Calculated properties

Calculations on the (Mg<sub>C</sub>–Si<sub>C</sub>) defect complex in cubic diamond (carbon) (charge -1, spin 1/2, about Cs symmetry, nucleus: C with 4 C at 1.52 to 1.55 Å, 4.33 Å from the atom with the most spin) with PBEsol on HSE06 geometries yield an isotropic HFCC for ¹³C of 19.9 MHz, a dipolar ¹³C hyperfine coupling constant T (A∥ = a<sub>iso</sub> + 2T) of 1.06 MHz and a site spin magnetisation (Voronoi-cell integration) of 0.012 electrons.